ruthenium at the Σ3 (112)[1-10] symmetric tilt grain boundary in fcc copper, replacing the most tightly squeezed copper atom, one solute atom for every 0.63 nm² / DFT-r2SCAN (remark: this method missed its lab check) / segregation energy from a substitutional site in bulk Cu (negative if bound) 0.21 eV